Computed values

Compound  Space group  Functional  Bulk elastic modulus [GPa]
tetragonal silicon disulfide  -  r2SCAN+rVV10  33
MoTi<sub>3</sub>V  No. 160  r2SCAN  130
BaSiO3  P212121  r2SCAN  61
FeNiSi  No. 62  r2SCAN  173
manganese bismuth telluride  No. 166  r2SCAN+rVV10  33
Au<sub>3</sub>Ga<sub>2</sub>Y  No. 12  r2SCAN  107
AlFeZr  No. 38  r2SCAN  123
AgAsO<sub>3</sub>  No. 148  r2SCAN  128
La<sub>2</sub>MnO<sub>6</sub>Ti  No. 14  r2SCAN+U  159
Cd<sub>2</sub>P<sub>4</sub>SiSn  No. 82  r2SCAN  73
Ca<sub>4</sub>Sb<sub>2</sub>Te  No. 122  r2SCAN+rVV10  42
Al<sub>4</sub>CdSSb<sub>4</sub>  No. 160  r2SCAN+rVV10  57